{"compound": "C₃H₉F₆N₃O₂V₂", "space_group": "P222₁", "method": "DFT-HSE06", "calculated min. direct gap [eV]": 4.47}